crystal & symmetry & method & remark & energy of mixing from Na2AlScTe4 and Na2AlScSe4 in the P2/m structure [meV/atom] \\
\hline
ScAlNa2TeSe3 & C2/m & B3PW91 & doubtful: it includes the strain energy of another functional's geometry & 24.18 \\